Computed values

compound  case  method  remark  total energy referenced to the polar configuration [meV per 10-atom cell]
CuLaP2Se6 (monolayer, CuInP2S6-type)  PE phase, fixed FE cell  GGA-PBEsol  not checked against measurements  128.44